Compound, Space group, expt., Method, Remark, Formation energy from the elements [eV/atom]
CaTiNi2, P4/mmm, -, MACE-MPA-0 (machine-learned potential), -, -0.2
TiNb2, P63/mmc, -, r²SCAN, -, 0.1
BaRh2Sn, R-3m, -, HSE06, -, -0.6
LiAlO2, R-3m, "LiAlO2 (γ, P41212): formation enthalpy = -1188.7 kJ/mol (298.15 K, solution calorimetry)", PBEsol+D3(BJ), doubtful: it includes the strain energy of another functional's geometry, -2.7
YSc2InN4, Pmmm, -, PET-OMAD-S (machine-learned potential), -, -1.4
YRhNi, Imma, -, PET-OMat-S (machine-learned potential), -, -0.6
ordered Ge0.75Si0.25, C2/m, -, r²SCAN, -, 0.0
Li2GeSe3, Imm2, -, HSE06, -, -0.9
AgHg2AlSe2S2, Cm, -, PBEsol, -, -0.4
CaMgTl2Br6, R-3, -, r²SCAN, -, -1.7
NbRhNi, I4mm, -, r²SCAN, -, -0.3
Sr6S5Te, C2/m, -, r2SCAN+rVV10, -, -2.4